Simulation summary

We ran CCSD(T)//ωB97X-D3(BJ) on the gas-phase dissociative ionization e⁻ + SOCl → SCl⁺ + O + 2 e⁻ (remark: not checked against measurements) and found that its thermochemical threshold energy at 0 K is 14.29 eV. When a pair of neutral Ru and Ba atoms in vacuum (lowest electronic state found, head-on collision, by centre-of-mass energy) is calculated with scalar-relativistic LDA (remark: not checked against measurements), the distance of closest approach (at 1 eV) is 1.745 Å, the distance of closest approach (at 3 eV) is 1.698 Å, the distance of closest approach (at 10 eV) is 1.589 Å, the distance of closest approach (at 30 eV) is 1.425 Å, the distance of closest approach (at 100 eV) is 1.196 Å and the distance of closest approach (at 300 eV) is 0.969 Å.